First-principles data

| Crystal | Space group | Theory | Lattice constant a [Å] | Lattice constant c [Å] |
|---|---|---|---|---|
| Ti2InGa | P4/mmm | r²SCAN | 2.900 | 8.172 |